Simulation summary

Measurements on Cr (Im-3m) find a bulk modulus of 160.2 GPa. MEAM (force field) predicts that bcc Cr has a bulk modulus of 191 GPa.